At the r2SCAN+rVV10 level, Ta$_{35}$AgTe$_5$Se$_5$ (P4) shows a volume per atom of 20.0 A^3/atom.